Hf2ZrSn2Te10 (P-3m1) | rev-vdW-DF2 | DOS within ~0.4 eV of E_F: 0.424 states/eV per atom
hexagonal ordered Cu5Al0.5In0.5 (P-62m) | LAK | DOS within ~0.4 eV of E_F: 0.267 states/eV per atom
tetragonal Ti5PbSi2 (I4/mcm) | rMS-RPBEl | DOS within ~0.4 eV of E_F: 1.120 states/eV per atom
trigonal Hf2ZrNbS8 (P3m1), +0.8% [1-100] uniaxial strain | optB88-vdW | DOS within ~0.4 eV of E_F: 0.238 states/eV per atom
orthorhombic IrRh3Ni12 (Imm2) | DFT (r2SCAN) | DOS within ~0.4 eV of E_F: 1.099 states/eV per atom | spin polarisation in the vicinity of the Fermi level: -72.64 % | largest local spin magnetic moment μ_spin: 1.016 μB
orthorhombic Co5Pt6 (Immm) | DFT (PBEsol) | DOS within ~0.4 eV of E_F: 1.224 states/eV per atom | spin polarisation in the vicinity of the Fermi level: -44.36 % | VRH shear modulus G: 85.73 GPa | isotropic Young's modulus in the Voigt–Reuss–Hill (VRH) scheme: 227.3 GPa | largest local spin magnetic moment μ_spin: 1.931 μB | ν_H: 0.326
Ni2Co3RuSi4 (Fmm2) | DFT (r2SCAN) | DOS within ~0.4 eV of E_F: 0.606 states/eV per atom | E − E(P2/m ordering): 3.082 meV/atom
orthorhombic SiPdGe (Pnma) | LAK | DOS within ~0.4 eV of E_F: 0.247 states/eV per atom